Calculated properties

With PBEsol, we obtain for tetragonal intermetallic FeCu₂Zn₄ (space group I4/mmm) a frequency of the lowest Γ-point optical mode (negative values denote imaginary frequencies) of 64.80 cm-1.
With MACE-MPA-0 (machine-learned potential), we obtain for orthorhombic Mg5 O1 Se4 (space group Immm) an average volume per atom of 18.6 A^3/atom.